[r2SCAN+rVV10] C27H34N6RuSi3 in R3, no. 146: bulk modulus K = 9 GPa
[r²SCAN] thallium metaphosphate in P21/c, no. 14: bulk modulus K = 29 GPa
[r2SCAN+rVV10] Ag2 Ba1 In1 Se4 in I-42m, no. 121: bulk modulus K = 48 GPa
[r²SCAN] Ag1 Fe2 Y5 in I4/mcm, no. 140: bulk modulus K = 55 GPa
[r²SCAN] Hf5 Mg1 in P-62m, no. 189: bulk modulus K = 98 GPa
[r²SCAN] Nb1 Ru1 Ta1 in P3m1, no. 156: bulk modulus K = 241 GPa
[r²SCAN] Co1 Rh2 in Cm, no. 8: bulk modulus K = 242 GPa
[r²SCAN] Au2 Ca3 Pt7 in R-3m, no. 166: bulk modulus K = 151 GPa